C6H8F4Hg2N2 (P-1) | PET-MAD-S 1.6+D3(BJ) (machine-learned potential) | energy of formation -0.5 eV/atom
orthorhombic Bi2Fr9Sb (Immm), -2.25% biaxial strain in the (010) plane | DFT-HSE06 | volume 54 Å³/atom
tetragonal Ag3Ba2Se2Te2 (I4/mmm) | DFT-r2SCAN | energy of formation -0.9 eV/atom
cubic Cu2AgRbH4 (F-43m) | DFT-HSE06 | volume 13 Å³/atom